DFT (PBEsol) predicts that cubic In<sub>2</sub>Rh [Fm-3m, no. 225] has a phonon-limited electrical resistivity at 300 K in the lowest-resistivity direction of 7.62 μΩ cm, a ratio of the resistivity along the least conductive direction to that along the most conductive of 1.00, a resistivity due to phonon scattering at 77 K, calculated with Ziman's formula of 1.48 μΩ cm, a temperature coefficient of the phonon-limited resistivity at 300 K of 0.35 % per K, a Drude scattering time τ at 300 K of 12.6 fs and a plasma frequency (PBEsol) of 7.15 eV.
r2SCAN meta-GGA gives tetragonal Zn<sub>2</sub>Pt [P4/mmm, no. 123] a total magnetic moment per atom of 0.0 μB/atom.